Calculated properties

Within DFT-r2SCAN, InAg6F12 (R-3) is found to have a B/G of 4.83, a longitudinal speed of sound of 3.83 km/s, a v_t of 1.54 km/s, a mean sound velocity v_m of 1.75 km/s, a Debye characteristic temperature of 212 K and a minimum phonon thermal conductivity of 0.64 W/m-K.
Sn3IrLa2 (Cm) was studied in DFT-r2SCAN, where its unscreened Drude plasma frequency ħω_p equals 2.59 eV, its smallest principal value of unscreened ħω_p equals 2.35 eV, its first (lowest) plasmon energy equals 13.26 eV, its solar absorptance at zero transmittance equals 45 %, its visible light transmittance of a 10 nm film equals 24 % and its energy width ΔE of the hyperbolic window equals 0.00 eV.
RbMgInBr4 (P21/m) was studied in r²SCAN+rVV10, where its calculated E_g (direct) equals 3.18 eV.
Within DFT-r2SCAN, Sc4AsP2Se (P2/m) is found to have a ⟨V_Bader⟩(Sc) of 10.8 Å3, a ⟨V_Bader⟩(As) of 29.5 Å3, a ⟨V_Bader⟩(P) of 27.6 Å3 and a ⟨V_Bader⟩(Se) of 28.5 Å3.
C12H16N2O5S (P-1) was studied in r²SCAN+rVV10, where its m_e* (DOS) equals 5.5 m_e, its N_C (300 K) equals 3.2e+20 cm^-3, its energy difference between the first and second conduction bands equals 0.09 eV, its effective mass of holes equals 11 m_e, its m*_DOS,h equals 10 m_e and its effective density of states for holes at T = 300 K equals 8.4e+20 cm^-3.
Zn4PdTi5 (Pmmm) was studied in DFT-r2SCAN, where its elastic shear modulus equals 60.2 GPa, its elastic modulus equals 155 GPa, its transverse contraction ratio equals 0.29, its ρ equals 6.56 g/cm^3, its hydrostatic bulk modulus equals 123 GPa and its universal anisotropy index A^U equals 1.5.
Within r²SCAN+rVV10, In5AgSe4S4 (P-42m) is found to have a B_0 of 34 GPa.
Within DFT-r2SCAN, Ti4Ru5In (P4/mmm) is found to have a ⟨V_Bader⟩(Ti) of 9.1 Å3, a ⟨V_Bader⟩(Ru) of 19.3 Å3 and a ⟨V_Bader⟩(In) of 15.5 Å3.
Ni12K2As7 (P-6) was studied in DFT-r2SCAN, where its plasma energy ħω_p equals 2.49 eV, its rms Fermi velocity ⟨v_F²⟩^(1/2) equals 2.28 ×10⁵ m/s, its ρ_0 × λ equals 20.8 ×10⁻¹⁶ Ω m², its plasma frequency along the direction where it is lowest equals 1.57 eV, its Drude plasma energy (maximum over directions) equals 3.70 eV and its figure of merit ρλ along the optimal transport axis equals 10.4 ×10⁻¹⁶ Ω m².
YbAg2Se2 (P-3m1) was studied in DFT-r2SCAN, where its absorption cross section per particle volume (C_abs/V) for a small sphere immersed in water, 400 to 700 nm equals 5.8 μm²/μm³ and its absorption cross section per particle volume (C_abs/V) for a small sphere immersed in water, 700 to 1350 nm equals 3.8 μm²/μm³.
MgCdIn4S8 (R3m) was studied in DFT-r2SCAN, where its average volume per atom equals 23 A^3/atom.
Within r²SCAN+U, KMnHP3O10 (P-1) is found to have a Weiss constant θ of 40 K.
Within DFT-HSE06, Hg2Zn2O2(SeO4)2·H2O (Pbcm) is found to have a calculated E_g (direct) of 3.50 eV, a calculated E_g (with SOC) of 3.33 eV and a calculated lowest direct energy gap with spin–orbit effects of 3.48 eV.
Within DFT-r2SCAN, K2OHBr (P2_1/m) is found to have a 4p orbital population per Br atom (occupied states) of 5.7 and a band center ε_4p − E_VBM of occupied Br states of -1.25 eV.
Sn2Pt5 (P4/mmm) was studied in DFT-r2SCAN, where its N(E_F) including spin-orbit coupling equals 0.21 per eV per atom.
Cr2As (P4/nmm) was studied in DFT-r2SCAN, where its Cr 3d partial density of states at the Fermi level per eV per Cr atom equals 0.55, its As 4s partial density of states at the Fermi level per eV per As atom equals 0.057 and its As 4p partial density of states at the Fermi level per eV per As atom equals 0.23.